DFT results

At the HSE06 level, Y2ZnIn (Amm2) shows an electronic density of states near the Fermi level (within about 0.2 eV) of 0.620 states/eV per atom and an avg. Fermi velocity vF of 3.847 10⁵ m/s. At the WC level, L12 ZrIr3 (#221) (external pressure of 2 GPa) shows an electronic density of states near the Fermi level (within about 0.2 eV) of 0.697 states/eV per atom and an avg. Fermi velocity vF of 5.150 10⁵ m/s. At the LDA level, WCo2Al (Fm-3m) shows an electronic density of states near the Fermi level (within about 0.2 eV) of 1.125 states/eV per atom, an avg. Fermi velocity vF of 2.153 10⁵ m/s, a spin polarisation of the electronic states near the Fermi level of -46.12 % and a highest spin moment of any atom of 0.655 μ_B. At the r2SCAN level, Mo4Cu3 (Fmmm) (+1.2% uniaxial strain along [001]) shows an electronic density of states near the Fermi level (within about 0.2 eV) of 0.623 states/eV per atom, an E(ε) − E(0) of 0.907 meV/atom and a uniaxial stress σ (positive in tension) of 1.690 GPa.